Calculated properties

glassy InGaZnO₄, Zn atom (neighbours O at 1.87 and 1.95 Å; H at 1.96 Å; nearest metal Ga at 2.54 Å; 1.85 Å from the defect) at an O vacancy holding one H (charge 0; as H on metal; the missing O was bonded to 1 Ga and 2 Zn; nearest metals Zn at 1.9 Å, Ga at 1.9 Å, Zn at 2.2 Å, Ga at 2.8 Å and Zn at 2.9 Å); LAK on r2SCAN geometries (remark: not checked against measurements; a learned potential made the glass; the structure isn't a minimum in HSE06; the isotropic part lacks core polarization; this form is never the stable one in HSE06); isotropic ⁶⁷Zn hyperfine coupling 310 MHz; principal ⁶⁷Zn hyperfine value (smallest in size) 294 MHz; principal ⁶⁷Zn hyperfine value (middle in size) 299 MHz; principal ⁶⁷Zn hyperfine value (largest in size) 338 MHz
amorphous Ga-Zn oxide (Ga:Zn = 1:2), Zn atom (neighbours O at 1.88, 1.95, 2.03 and 2.07 Å; H at 1.92 Å; nearest metal Zn at 2.81 Å; 1.92 Å from the defect) at interstitial H (charge 0; as H on metal; nearest metals Zn at 1.7 Å, Zn at 1.9 Å, Zn at 2.9 Å, Zn at 3.0 Å and Ga at 3.1 Å); LAK on r2SCAN geometries (remark: a learned potential made the glass; the isotropic part lacks core polarization; this form is never the stable one in HSE06); isotropic ⁶⁷Zn hyperfine coupling -32.3 MHz; principal ⁶⁷Zn hyperfine value (smallest in size) -19.4 MHz; principal ⁶⁷Zn hyperfine value (middle in size) -33.9 MHz; principal ⁶⁷Zn hyperfine value (largest in size) -43.7 MHz
amorphous gallium zinc oxide with an atomic Ga:Zn ratio of 1:5, Zn atom (neighbours O at 1.94, 1.96 and 1.99 Å; H at 1.75 Å; nearest metal Zn at 2.77 Å; 1.75 Å from the defect) at interstitial H (charge 0; as H on metal; nearest metals Zn at 1.7 Å, Zn at 1.7 Å, Zn at 2.4 Å, Ga at 3.0 Å and Ga at 3.3 Å); HSE06 on r2SCAN geometries (remark: a learned potential made the glass; the isotropic part lacks core polarization; this form is never the stable one in HSE06); isotropic ⁶⁷Zn hyperfine coupling -19.3 MHz; principal ⁶⁷Zn hyperfine value (smallest in size) -2.7 MHz; principal ⁶⁷Zn hyperfine value (middle in size) -24.0 MHz; principal ⁶⁷Zn hyperfine value (largest in size) -31.2 MHz
amorphous In-Ga-Zn oxide (In:Ga:Zn = 1:1:4), Zn atom (neighbours O at 1.93, 1.95 and 1.95 Å; nearest metal Zn at 2.85 Å; 1.87 Å from the defect) at an O vacancy (charge +1; the missing O was bonded to 4 Zn; nearest metals Zn at 1.9 Å, Zn at 1.9 Å, Zn at 2.7 Å, Zn at 2.7 Å and Zn at 3.4 Å); HSE06 on r2SCAN geometries (remark: not checked against measurements; a learned potential made the glass; it may ionize in a larger cell; the isotropic part lacks core polarization; this form is never the stable one in HSE06); isotropic ⁶⁷Zn hyperfine coupling 121 MHz; principal ⁶⁷Zn hyperfine value (smallest in size) 111 MHz; principal ⁶⁷Zn hyperfine value (middle in size) 115 MHz; principal ⁶⁷Zn hyperfine value (largest in size) 136 MHz
amorphous In-Ga-Zn oxide (In:Ga:Zn = 1:3:6), Zn atom (neighbours O at 1.89, 1.95, 1.97 and 1.99 Å; nearest metal In at 2.88 Å; 6.0 Å from the defect) at an O vacancy holding one H (charge 0; as H on metal; the missing O was bonded to 1 Ga and 3 Zn; nearest metals Zn at 1.5 Å, Ga at 2.1 Å, Zn at 2.6 Å, Zn at 3.1 Å and Ga at 3.2 Å); HSE06 on r2SCAN geometries (remark: not checked against measurements; a learned potential made the glass; the isotropic part lacks core polarization; this form is never the stable one in HSE06); isotropic ⁶⁷Zn hyperfine coupling 8.9 MHz; principal ⁶⁷Zn hyperfine value (smallest in size) 8.1 MHz; principal ⁶⁷Zn hyperfine value (middle in size) 8.3 MHz; principal ⁶⁷Zn hyperfine value (largest in size) 10.2 MHz